{"compound": "α-cristobalite SiO2(101) with 4.9 single silanols per nm²", "system": "band of the umbrella of CH3 bonded to Al (3 modes per cell) at the reacting site after the step O-SiMe3* + [AlMe2(OiPr)]2 → O-Al2Me3(OiPr)2* + SiMe4 (earlier: SiMe3(NMe2) binds at O-H and loses NMe2 as HNMe2), 1.6 nm² cell", "method": "r2SCAN+rVV10", "remark": "not checked against measurements; the product may have lower forms", "IR intensity per cell with the field normal to the surface [km/mol]": 63}